formula	system	theory	remark	charge state with minimum formation energy at the GaN VBM [e]	q(EF = E_CBM), GaN [e]
an N vacancy with added H and F near the interface of Si3N4 on the polar faces of GaN	1.4 Å into the GaN from interface 1, the Ga face, (0001), of GaN against Si3N4	TASK	one site in one model; shallow levels aren't counted	3	1